r2SCAN+rVV10 run on 83.5ZrO2-9.9Al2O3-6.6SiO2 glass (mol%) (remark: a learned potential made the glass) finished: density = 5.019 g/cm³, Young's modulus = 137.789 GPa, mean coordination of the cations = 5.985, mean bond length = 2.067 Å, formation energy = -3.542 eV/atom
a learned potential run on Si0.79Al0.21O1.048N0.564 glass finished: density = 2.672 g/cm³, number density = 80.018 atoms/nm³, mean coordination of the cations = 4.029